{"formula": "L12 SnPd3", "sg": "Pm-3m, #221", "xc": "DFT (r2SCAN)", "wavenumber of the lowest-lying optical phonon at the Brillouin zone centre (negative if imaginary) [1/cm]": 105.1}
{"formula": "HgSrC2O6", "sg": "R-3, #148", "xc": "HSE06+BSE", "binding energy E_b of the lowest-energy direct exciton [eV]": 1.243, "energy of the first bright exciton [eV]": 3.830, "n(589 nm) with excitonic effects": 1.880}
{"formula": "Hf2SnSSe5", "sg": "Cm", "case": "+3% uniaxial strain along [010], other dimensions held", "xc": "r2SCAN+rVV10", "calculated smallest direct gap [eV]": 0.667}
{"formula": "Sc2CuAgSn2S6", "sg": "Cm", "case": "+2% uniaxial strain along [100]", "xc": "DFT (PBEsol)", "remark": "without LO-TO splitting", "top zone-centre optical mode [1/cm]": 360}
{"formula": "Ga2BP3", "sg": "P3m1, #156", "xc": "LMBJ", "electron effective mass [m_e]": 0.29}
{"formula": "Mn3Hg2S2Te3", "sg": "R3m, #160", "xc": "hybrid DFT (HSE06)", "remark": "not the ground state", "largest single-site spin moment (m_max) [μB]": 4.634}
{"formula": "BeZnSe2", "sg": "R3m", "xc": "DFT (r2SCAN)", "cell length a [Å]": 3.832, "cell length c [Å]": 18.85, "density [g/cc]": 4.830, "average nearest-neighbor distance [Å]": 2.290, "shortest bond length from Zn to its first coordination sphere [Å]": 2.402, "distance from zinc to the furthest atom in its first coordination sphere [Å]": 2.438}
{"formula": "BiMg2SbO6", "sg": "R-3, #148", "xc": "DFT (r2SCAN)", "remark": "without LO-TO splitting", "top zone-centre optical mode [1/cm]": 664}
{"formula": "Co2ZrSr", "sg": "P4/mmm, #123", "xc": "DFT (PBEsol)", "net spin moment [Bohr magnetons per atom]": 0.09}
{"formula": "Rb2Zn2OSe2", "sg": "C2/m", "xc": "DFT (r2SCAN)", "wavenumber of the lowest-lying optical phonon at the Brillouin zone centre (negative if imaginary) [1/cm]": 69.13, "average high-frequency dielectric constant": 4.359, "directionally averaged long-wavelength refractive index": 2.088}
{"formula": "InCuSrS3", "sg": "Cmcm, #63", "xc": "MACE-MPA-0 (machine-learned potential)", "remark": "without LO-TO splitting", "top zone-centre optical mode [1/cm]": 268}
{"formula": "GaV4CdC2", "sg": "P-6m2, #187", "xc": "PET-OMAD-S (machine-learned potential)", "arithmetic mean of the Voigt and Reuss shear moduli [GPa]": 89.59, "aggregate Young's modulus Y (VRH) [GPa]": 225.2, "elastic modulus C11 [GPa]": 274.8, "elastic modulus C12 [GPa]": 96.49, "elastic modulus C13 [GPa]": 96.75, "elastic modulus C33 [GPa]": 260.0}